Computed values

amorphous oxide with a metal composition of In:Ga:Zn = 5:1:6, Zn atom (bonded to 4 O; to 5 O without the defect; 2.42 Å from the defect) at an O vacancy (charge +2; the missing O was bonded to 1 In and 3 Zn; nearest metals Zn at 1.8 Å, Zn at 2.4 Å, Zn at 2.5 Å, Zn at 2.9 Å and In at 3.2 Å) by LAK on r2SCAN geometries (remark: such values missed their lab check; a learned potential made the glass) → quadrupole coupling C_Q of ⁶⁷Zn 15.6 MHz